HSE06 gives a strontium-for-gallium substitution in α-gallium mononitride (M_tot = 1 μ_B at q = 0, M_tot = 0 μ_B at q = -1) (remark: such values missed their lab check) an E_rel (q = 0, from the q = -1 geometry) of 0.55 eV, a S_HR in charge state 0, from the geometry of charge state -1 of 17, an energy of the effective phonon mode at charge 0, 1D configuration coordinate for the 0/-1 transition of 26 meV, an E_rel (q = -1, from the q = 0 geometry) of 0.66 eV, a S_HR in charge state -1, from the geometry of charge state 0 of 20 and an energy of the effective phonon mode at charge -1, 1D configuration coordinate for the 0/-1 transition of 28 meV.

HSE06 gives interstitial Li in 3C-SiC in F-43m (charge +1) a diagonal element of the isotropic on-site force-constant matrix of Li of 14.7 eV/Å².

ωB97M-V//r2SCAN+rVV10 with a CCSD(T) cluster correction gives the reaction SiH4(g) + Cl* → H* + SiH3Cl(g) (exchange with a surface group; the two bonds swap partners) at a surface Si atom on Cl-covered Si(001)-2×1, strained by −3.0% in its plane (2.22 nm² cell) (remark: not checked against measurements; includes a rearrangement after desorption) an energy cost of desorbing the gaseous product from the surface of -0.19 eV.

HSE06 gives the vacancy-hafnium pair (v_In–Hf_In) in indium gallium zinc oxide (InGaZnO4) in P2/m (Ga and Zn ordered in rows, charge -1, spin 1/2, on the In site with 6 O at a mean 2.19 Å and the In site with 6 O at a mean 2.19 Å, about C1 symmetry, nucleus: In with 6 O at 2.13 to 2.21 Å, 5.06 Å from the atom with the most spin) (remark: the isotropic part lacks core polarization) an A(¹¹⁵In) principal value (smallest in magnitude) of -5.51 MHz, an intermediate-magnitude principal value of the ¹¹⁵In hyperfine tensor of -6.21 MHz and a largest-magnitude principal value of the ¹¹⁵In hyperfine tensor of -6.40 MHz.

PBEsol ΔSCF on r2SCAN+rVV10 geometries gives an F atom (in a molecule with no bond to the surface; bonded to C; one of 3 alike) of intact adsorbed CF3COOH on (101)-oriented α-cristobalite SiO2 with a single-silanol surface concentration of 4.9 × 10¹⁴ cm⁻² (adsorbate coverage of 0.61 per nm²) (remark: not checked against measurements) a F 1s binding energy shift relative to F bonded to C in gas-phase CF3COOH of -0.45 eV.

r2SCAN-D4/SMD//B3LYP-D4 gives Ga–O bond cleavage in Ga(OH)2(H2O)-OGa(OH)2(H2O) (a cluster model of Ga2O3) by HBr in aqueous solution (3 more waters included explicitly, 1 mol dm⁻³ etchant with its components already associated, metal first takes up the new ligand) (remark: this method missed its lab check; includes the metal's uptake of water; the metal may hold too few waters; forms with a further bridge, which can be much lower, were left out) a Gibbs free energy of the reactant complex relative to the separated reactants at 25 °C of -19.8 kJ/mol, a relative free energy of the pre-cleavage intermediate carrying a new non-aqua ligand on the metal (25 °C, sum of isolated reactants set to zero) of -46.8 kJ/mol, a Gibbs free energy of TS2 (Ga–O bond cleavage) relative to the separated reactants at 25 °C of -11.6 kJ/mol and a G_rel of the product complex (25 °C, reference: infinitely separated reactants) of -38.8 kJ/mol.

ωB97M-V/SMD//B3LYP-D4 predicts that the aqueous oxidation of the In-As bond of InCl2(H2O)-AsH2 (a cluster model of InAs) by Br2 (3 further explicit waters, etchant at 1 mol/L, one-step oxidation) (remark: this method missed its lab check; the change with temperature is unreliable; rough, as its top isn't a saddle; the metal has fewer neighbors than in many solids, so may react far more easily than its film; the metal may hold too few waters; ωB97M-V's barriers on metals are below measured ones) has a Gibbs free energy barrier at 80 °C (largest rise from the reactants or any preceding minimum) of 27.1 kJ/mol and a log10 of the Eyring rate constant per bond (s⁻¹) at 80 °C and 1 M etchant of 8.9.

LDA predicts that the 8-formula-unit BaTiO3 perovskite supercell with 4 Hf substituted for Ti (single quasirandom supercell relaxed to zero stress, Cc, pseudocubic axes ordered a ≤ b ≤ c) (remark: not checked against measurements; includes local shifts around the defects) has an average a-axis polar displacement of titanium atoms of 0.064 Å, an average Ti polar off-centering along b of 0.078 Å and a c component of the average Ti polar displacement of 0.078 Å.

r2SCAN on HSE06 geometries gives the fluorine-aluminum pair (F_i–Al_Hf) in baddeleyite-type hafnium(IV) oxide (charge -1, spin 1/2, about C1 symmetry, nucleus: Hf with 8 O at 2.04 to 2.33 Å, 2.22 Å from the atom with the most spin) (remark: this charge is never the stable one) an atomic spin population (Voronoi partitioning) of -0.012 electrons.

r2SCAN+rVV10//rev-vdW-DF2 predicts that the reaction HCl* → Cl* + H* on N/Ti-terminated TiN(100) (remark: the same calculation in rev-vdW-DF2 missed its lab check; no saddle, as the path falls straight to the products; a reactant or product has no intact minimum) has a maximum energy along the proposed reaction path, relative to the gas-phase reactant of -0.34 eV.

r2SCAN+rVV10 gives the (100) 180° domain wall in tetragonal PbTiO3 (out-of-plane-polarized, biaxial in-plane strain ε_∥ = -1%) (remark: not checked against measurements) a domain wall formation energy (DWE) of 279.1 mJ/m², a domain-wall migration barrier per unit area of 253.9 mJ/m², a polarization change across the domain wall of 212.5 μC/cm2, an excess thickness due to the domain wall of 2 pm and a largest Bloch-like polar displacement in the wall of 0.01 Å.

harmonic transition-state theory on rev-vdW-DF2 predicts that cyclo[CH(SiI3)CHCHCHCH](ad) → Cp(ad) + SiI3(ad) on Ni2Si(100) (δ phase, Ni-terminated, b < a < c) (remark: this method missed its lab check on barriers) has a decadic logarithm of the forward rate coefficient in s⁻¹ at 200 °C of 7.6, a decadic logarithm of the forward rate coefficient in s⁻¹ at 300 °C of 8.7, a decadic logarithm of the forward rate coefficient in s⁻¹ at 400 °C of 9.5, a log10(k_rev/s⁻¹) at 300 °C, per site at unit coverages of -5.3 and a common logarithm of the reaction probability per molecule striking the surface from the gas at 300 °C of 0.0.